Computed values

| compound | system | theory | Bader charge on the reacting Zr atom in the transition state [e] | Bader charge on the reacting O atom in the transition state [e] | Bader charge on the reacting Mo atom in the transition state [e] | Bader charge on the reacting Cl atom in the transition state [e] |
|---|---|---|---|---|---|---|
| monoclinic ZrO2(-111), hydroxylated (4.5 bridging OH per nm²) | reaction MoCl5 → MoCl4* + Cl* at a full inhibitor layer of (dimethylamino)trimethylsilane (bound by SiMe3(NMe2) + H* → SiC3H9* + C2H7N; 3.0 per nm²), less one molecule per cell,, in-plane cell area 1.33 nm² | r2SCAN+rVV10 | 2.67 | -1.02 | 2.21 | -0.68 |